Computed values

formula & space group & case & method & remark & result \\
\hline
SrAg26F27 & Fm-3m & (100) surface & r²SCAN & - & workfunction 4.6 eV \\
Er2Sn2O7 & Fd-3m & - & r²SCAN & - & depth of the hole polaron level 1.33 eV; E$_{ST}$ (hole) 0.368 eV \\
(116)-oriented Ba$_{3}$P$_{2}$ surface & I$\bar{4}$2d & - & r²SCAN & perhaps lowered by a distortion & surface energy 0.5 J m⁻² \\
ScPd3Au2 & Cmmm & (010) surface & r²SCAN & - & surface energy 1.2 J m⁻² \\
CoIn$_{7}$As$_{8}$S$_{32}$ & I$\bar{4}$ & - & HSE & - & calculated band gap 1.7 eV \\
(113)-oriented ordered Mn$_{3}$Ge$_{0.5}$Si$_{0.5}$ surface & P4/mmm & - & r²SCAN & - & workfunction 4.4 eV \\
(041)-oriented Sc$_{5}$W$_{2}$C$_{7}$ surface & Cmmm & - & r2SCAN+rVV10 & - & workfunction 3.6 eV \\
Na$_{3}$Sr$_{2}$TaO$_{6}$ & C2/m & - & DD-RSH-CAM with spin-orbit coupling & - & calculated band gap 7.1 eV \\